Calculated properties

tetragonal LiScO₂ (I4₁/amd), electrons as charge carriers; r2SCAN with spin–orbit coupling; Seebeck coefficient (1e+18 cm⁻³ doping, 600 K): -573 μV/K; Seebeck coefficient (1e+19 cm⁻³ doping, 600 K): -376 μV/K; Seebeck coefficient (1e+20 cm⁻³ doping, 600 K): -192 μV/K; Seebeck coefficient (1e+21 cm⁻³ doping, 600 K): -96 μV/K
orthorhombic Li₂PtH₂ (Immm), electrons as charge carriers; r2SCAN with spin–orbit coupling (remark: The undoped crystal's own electrons and holes change the coefficient by 10 μV/K or more up to 10²¹ per cm³ at 300 K, up to 10²¹ at 600 K and up to 10²¹ at 900 K, and the second set's often at heavier doping and lower temperature too. Those values, of which some even have their sign reversed, hang on the overlap, and on giving electrons and holes the same relaxation time. r2SCAN can close a real gap. HSE06 gives these bands no gap); Seebeck coefficient (1e+18 cm⁻³ doping, 600 K): 12 μV/K; Seebeck coefficient (1e+19 cm⁻³ doping, 600 K): 12 μV/K; Seebeck coefficient (1e+20 cm⁻³ doping, 600 K): 12 μV/K; Seebeck coefficient (1e+21 cm⁻³ doping, 600 K): 14 μV/K
monoclinic Na₂SnTeO₆ (P2₁/c), electrons as charge carriers; r2SCAN with spin–orbit coupling; Seebeck coefficient (1e+18 cm⁻³ doping, 600 K): -492 μV/K; Seebeck coefficient (1e+19 cm⁻³ doping, 600 K): -296 μV/K; Seebeck coefficient (1e+20 cm⁻³ doping, 600 K): -123 μV/K
BaCa2(CO3)2F2 (Cmcm), holes; HSE06 with spin–orbit coupling; Seebeck coefficient (1e+18 cm⁻³ doping, 600 K): 788 μV/K; Seebeck coefficient (1e+19 cm⁻³ doping, 600 K): 590 μV/K; Seebeck coefficient (1e+20 cm⁻³ doping, 600 K): 392 μV/K; Seebeck coefficient (1e+21 cm⁻³ doping, 600 K): 196 μV/K
monoclinic ordered Sc₀.₁₂₅Al₀.₈₇₅N (Cm), p-type conduction; HSE06 with spin–orbit coupling; Seebeck coefficient (1e+18 cm⁻³ doping, 600 K): 757 μV/K; Seebeck coefficient (1e+19 cm⁻³ doping, 600 K): 559 μV/K; Seebeck coefficient (1e+20 cm⁻³ doping, 600 K): 362 μV/K; Seebeck coefficient (1e+21 cm⁻³ doping, 600 K): 175 μV/K